When orthorhombic GaPd2Sb [Pmn2_1] is calculated with DFT-PBEsol, the DOS within ~0.2 eV of EF is 0.259 states/eV per atom.
We ran DFT (LDA) on the (110) orthorhombic Ge2Si2TiW surface [F222] (4.1 Å film) and found that its DOS within ~0.2 eV of EF is 0.552 states/eV per atom.
We ran WC on the (100) surface of ZrCuSiAs [P4/nmm] (5.5 Å film) and found that its DOS within ~0.2 eV of EF is 0.602 states/eV per atom.
We ran optB88-vdW on BeGeAs2 [R3m] and found that its DOS within ~0.2 eV of EF is 0.058 states/eV per atom.
When orthorhombic TaW [Cmmm] is calculated with DFT-PBEsol, the DOS within ~0.2 eV of EF is 0.749 states/eV per atom and the average Fermi velocity is 6.411 10⁵ m/s.
We ran DFT-PBE on the (101) L10 FePt surface (10.9 Å film) and found that its DOS within ~0.2 eV of EF is 0.819 states/eV per atom, its spin polarisation of the electronic states near the Fermi level is -51.39 % and its highest spin magnetic moment among all atomic sites is 2.915 μ_B.
When L12 Co3Ta is calculated with DFT-PBE, the DOS within ~0.2 eV of EF is 0.915 states/eV per atom and the average Fermi velocity is 2.649 10⁵ m/s.
When the (11-20) surface of PdTeSe [P3m1] (9.8 Å film) is calculated with DFT-PBEsol, the DOS within ~0.2 eV of EF is 0.336 states/eV per atom.